{"formula": "Bi2CoAlO6 (bismuth cobalt aluminum oxide)", "sg": "Pmm2, orthorhombic", "case": "-2.4% biaxial strain in the (001) plane", "xc": "SCAN", "remark": "not the ground state", "net magnetic moment μ [Bohr magnetons per atom]": 0.4}
{"formula": "Ca2OsO4 (calcium osmium oxide)", "sg": "Cmce, orthorhombic", "xc": "GGA-PBEsol", "remark": "doubtful", "V/N [A^3/atom]": 12}
{"formula": "K3GaSe3 (potassium gallium selenide)", "sg": "P2_1/c, monoclinic", "case": "-3% biaxial strain in the (010) plane", "xc": "MACE-MPA-0+D3(BJ) (machine-learned potential)", "energy difference ΔE with respect to the unstrained lattice [meV per atom]": 8.601, "average in-plane stress (σxx + σyy)/2 (tensile > 0) [GPa]": -1.569}
{"formula": "SnO2", "sg": "P42/nmc", "xc": "GGA-PBE", "remark": "doubtful: the cell is unstable against strain in DFT", "elastic constant C11 [GPa]": 220.1, "elastic constant C12 [GPa]": 210.5, "elastic constant C13 [GPa]": 66.13, "elastic constant C33 [GPa]": 165.7, "elastic constant C44 [GPa]": -11.34}